DFT-LDA run on triclinic MnAlO3 [P-1, No. 2] finished: theoretical largest eigenvalue gap in the neighborhood of the Fermi level = 1.078 eV, theoretical highest occupied to lowest unoccupied eigenvalue gap = 1.078 eV